Simulation summary

Q: What does HSE06 hybrid DFT give for a calcium dopant on a gallium site adjacent to a magnesium dopant on a gallium site in β-gallium oxide [#12] (in its lowest form at each charge) (remark: the pair may not be bound; not checked against measurements)?
A: The relaxation volume (charge -1, Fermi level at the valence band top) is 17.1 Å³ and the relaxation volume (charge -1, Fermi level at the conduction band bottom) is 9.7 Å³.